DFT results

NiAg2W (P4/mmm) was studied in r2SCAN meta-GGA, where its calculated band gap equals 0.0 eV.